Calculated properties

crystal, system, functional, remark, Si 2p core-level shift relative to the same atom in the defect-free structure [eV], Si 2p initial-state shift referenced to the same atom without the defect [eV], final-state contribution to the Si 2p core-level shift relative to the same atom without the defect [eV]
nitrided SiO2 on 4H-SiC(11-20), "Si atom (bonded to 1 O at 1.63 Å, 2 C at 1.78 to 1.91 Å and 1 N at 1.79 Å; 1.8 Å from the defect's centre; 0.8 Å into the 4H-SiC from the interface) at a C dangling bond (backed by three Si) (charge -1; 0.7 Å into the 4H-SiC from the interface) in a stack", PBEsol ΔSCF on HSE06 geometries, atoms' shifts narrowly missed their lab check; one small model of the interface; the frozen core made Si's shifts 12% too large in test molecules, -1.01, -0.95, -0.06